Simulation summary

r2SCAN predicts that Ir-193 Moessbauer spectrometry of Al1 Ca1 Ga1 Ir1 [Cmc21, #36] has a quadrupole splitting (QS) at the Ir site of 2.28 mm/s, a Vzz at the Ir nucleus of 14.7 ×10²¹ V/m² and an asymmetry parameter of the electric field gradient at Ir of 0.12.
r2SCAN+SOC gives Ir1 Ni2 Pt2 [R-3m, #166] an orbital moment of Ir for c-axis magnetisation of 0.053 Bohr magnetons, an orbital moment of Pt for c-axis magnetisation of 0.057 Bohr magnetons, an orbital contribution to the Ni magnetic moment with spins oriented along the a axis of 0.009 Bohr magnetons, an orbital contribution to the Ir magnetic moment with spins oriented along the a axis of 0.147 Bohr magnetons and an orbital contribution to the Pt magnetic moment with spins oriented along the a axis of 0.078 Bohr magnetons.
r2SCAN predicts that S6 V3 W1 [P6322, #182] has an average on-site plus induced spin moment μs per W of 0.74 Bohr magnetons.
r2SCAN gives H5 Ir1 Na2 [Pnma, #62] a Vzz at the Ir nucleus of -29.4 ×10²¹ V/m², an asymmetry parameter of the electric field gradient at Ir of 0.06, an absolute value of eQV_zz/h at the iridium nucleus of 581 MHz and a highest-frequency Ir NQR line of 290 MHz.
r2SCAN gives Fe2PtGe [P4/mmm] a Vzz at the Pt nucleus of -20.9 ×10²¹ V/m² and an asymmetry parameter of the electric field gradient at Pt of 0.00.
r2SCAN+SOC predicts that Hf1 Mn1 Rh6 [P4/mmm, #123] has a magneto-crystalline anisotropy energy density K_MCA of -0.41 MJ/m³ and a magnetic anisotropy energy (MAE) of -0.29 meV per magnetic atom.
r2SCAN gives CaHgP2O7 [P-1] an absolute value of eQV_zz/h at the mercury nucleus of 147 MHz and a highest-frequency Hg NQR line of 81.3 MHz.
r2SCAN+SOC predicts that Fe9 Hf1 Nb2 [R-3m, #166] has a magneto-crystalline anisotropy energy density K_MCA of 0.72 MJ/m³, a magnetic anisotropy energy (MAE) of 0.081 meV per magnetic atom, a magnetocrystalline anisotropy field μ₀H_A of 1.4 T, a magnetic hardness parameter κ of 0.71 and a theoretical maximum energy product of 353 kJ/m³.
r2SCAN gives ZnScInF6 [P312] an rms atomic displacement of zinc per Cartesian direction at 0 K of 0.050 Å, an rms atomic displacement of scandium per Cartesian direction at 0 K of 0.050 Å, an rms atomic displacement of indium per Cartesian direction at 0 K of 0.059 Å and an rms atomic displacement of fluorine per Cartesian direction at 0 K of 0.074 Å.
r2SCAN gives Ir-193 Moessbauer spectrometry of Ir1 La3 Pd1 Rh1 Sn3 [P-6, #174] a quadrupole splitting (QS) at the Ir site of 7.26 mm/s, a Vzz at the Ir nucleus of 47.1 ×10²¹ V/m² and an asymmetry parameter of the electric field gradient at Ir of 0.00.
r2SCAN gives tricobalt boride (Co3B) [Pnma, #62] an energy of the lowest plasmon mode of 22.32 eV.
r2SCAN+SOC gives Si2 Te1 [Cmcm, #63] (remark: The undoped crystal's own electrons and holes change the coefficient by 10 μV/K or more up to 10²⁰ per cm³ at 300 K, up to 10²⁰ at 600 K and up to 10²⁰ at 900 K, and the second set's often at heavier doping and lower temperature too. Those values, of which some even have their sign reversed, hang on the overlap, and on giving electrons and holes the same relaxation time. r2SCAN can close a real gap. HSE06 gives these bands a gap of 0.05 eV) a S (undoped, 600 K) of -9 uV/K.
r2SCAN with HSE06 band edges predicts that cobalt incorporated on the zinc sublattice in zinc selenite (ZnSeO3) [Pnma, #62] has a transition level ε(+2/+1) measured from the VBM of 0.42 eV.
r2SCAN predicts that Ir-193 Moessbauer spectrometry of Ir1 Nb4 S8 [P63/mmc, #194] has a quadrupole splitting (QS) at the Ir site of 0.21 mm/s, a Vzz at the Ir nucleus of 1.37 ×10²¹ V/m² and an asymmetry parameter of the electric field gradient at Ir of 0.00.
r2SCAN+rVV10 with HSE06 band edges predicts that orthorhombic ZrSi (001) on top of rhombohedral GeTe (11-20) (remark: this method failed a lab check: a barrier's change between two metals on one substrate) has a ΦBp of -0.04 eV.
r2SCAN+rVV10 with HSE06 band edges predicts that Pbca ZnSb(010) on I-42d CuGaSe2(101) (remark: this method missed its lab check) has a conduction-band offset (ZnSb minus CuGaSe2) of -0.28 eV.
HSE06 gives As on C's site next to P on C's site in C [Fd-3m] (remark: As_C–P_C(0) is lower with its parts further apart) a total magnetization for charge state q = 0 of 0 Bohr magnetons.
r2SCAN+SOC gives Mn3Cr3Se8 [R-3m] an orbital moment of Cr for c-axis magnetisation of -0.002 Bohr magnetons and an orbital contribution to the Cr magnetic moment with spins oriented along the a axis of -0.003 Bohr magnetons.
r2SCAN+rVV10 predicts that Rb6AuI5 [C2/m] has a Vzz at the Au nucleus of 0.164 ×10²¹ V/m², an asymmetry parameter of the electric field gradient at Au of 0.84, an absolute value of eQV_zz/h at the gold nucleus of 2.17 MHz and a highest-frequency Au NQR line of 1.20 MHz.
HSE06+SOC predicts that electron transport in rhombohedral dibismuth triselenide has a Seebeck coefficient at 900 K and a carrier concentration of 1e+18 cm⁻³ of -52 uV/K.
r2SCAN gives Ag1 Co1 I1 O6 [C2, #5] a calculated direct band gap of 0.10 eV and a calculated Eg (with SOC) of 0.09 eV.
r2SCAN predicts that Al2 Cd3 O12 Si3 [Ia-3d, #230] (at 300 kelvin) has a lattice thermal conductivity κL for 100 nm grains of 3.5 W m-1 K-1, a constant-volume heat capacity of 2.73 MJ/(m³ K), a Cv-weighted anharmonic phonon linewidth as % of frequency of 1.5 and a third- to second-order force ratio F3/F2 in percent at classical thermal displacements of 13.
r2SCAN with HSE06 band edges gives tungsten incorporated on the tantalum sublattice in beta-trilithium tantalate [C2/c, #15] a transition level ε(−2/−3) measured from the VBM of 5.58 eV and a transition level ε(−2/−3) measured down from the CBM of 0.63 eV.
r2SCAN predicts that Cu2(PO4)(OH) [P21/c] (at 300 K) has a median phonon mean free path for heat conduction of 3.3 nm and a median lifetime of heat-carrying phonons of 1.6 ps.